Calculated properties

| formula | space group | system | observed | functional | remark | result |
|---|---|---|---|---|---|---|
| orthorhombic Cs₂SnBr₃ClI₂ | Fmm2, #42 | - | - | hybrid DFT (HSE06) | - | mean nearest-neighbour distance of Cl 2.464 Å |
| tetragonal ordered SrAg₂Sn₀.₅Ge₁.₅ | P4̄m2, #115 | - | - | hybrid DFT (HSE06) | - | N(E) within ~0.4 eV of E_F 0.358 states/eV per atom |
| YB6 | Pm-3m | (110) surface, 5.8 Å film | YB6 (Pm-3m): work function 2.2 eV | HISS | - | electron work function 5.28 eV |
| Sn2Ge5C | Pm | - | - | hybrid DFT (HSE06) | - | N(E) within ~0.4 eV of E_F 0.086 states/eV per atom |
| Hf4AuZnC2 | P-6m2 | (11-20) surface, 6.5 Å film | - | hybrid DFT (HSE06) | - | theoretical E_g 0.00 eV |
| Co2Cu5 | C2/m | - | - | hybrid DFT (HSE06) | - | N(E) within ~0.2 eV of E_F 0.281 states/eV per atom; spin polarization near the Fermi level -21.26 %; maximum spin magnetic moment on a single atom 2.056 μ_B |
| tetragonal Cd₄O₂SeS | I4̄, #82 | - | - | AM05 | doubtful: it includes the strain energy of another functional's geometry | formation enthalpy -0.74 eV per atom |
| A15 Nb3Sn | Pm-3n | Cr substituting for Nb, 1 in 24 | - | DFT (PBEsol) | - | substitution energy 0.75 eV |